Simulation summary

the homogeneous gas-phase protolytic reaction between SiH2Cl2 and HCOOH producing SiH2ClOCHO and HCl was studied in ωB97M-V//ωB97X-D3(BJ), where its ΔrH(298 K) equals 4.2 kJ mol⁻¹, its reaction Gibbs free energy (T = 100 °C, p = 1 bar) equals 10.9 kJ mol⁻¹, its reaction Gibbs free energy (T = 200 °C, p = 1 bar) equals 12.8 kJ mol⁻¹, its reaction Gibbs free energy (T = 300 °C, p = 1 bar) equals 14.6 kJ mol⁻¹ and its reaction Gibbs free energy (T = 400 °C, p = 1 bar) equals 16.3 kJ mol⁻¹. Within ωB97M-V//ωB97X-D3(BJ), the gas-phase reaction Al(CH3CH(CH3)O)(CH3)2 + Si(NH2)4 → Al(NHSi(NH2)3)(CH3)2 + CH3CH(CH3)OH (second reactant: a molecular model of an amino group; surface modeled: silicon nitride) (remark: not checked against measurements; the new group bends back onto the metal, which a surface may not allow) is found to have a ΔrH(298 K) of -11.1 kJ mol⁻¹, a reaction Gibbs free energy (T = 100 °C, p = 1 bar) of -8.5 kJ mol⁻¹, a reaction Gibbs free energy (T = 200 °C, p = 1 bar) of -8.5 kJ mol⁻¹, a reaction Gibbs free energy (T = 300 °C, p = 1 bar) of -8.6 kJ mol⁻¹ and a reaction Gibbs free energy (T = 400 °C, p = 1 bar) of -8.7 kJ mol⁻¹.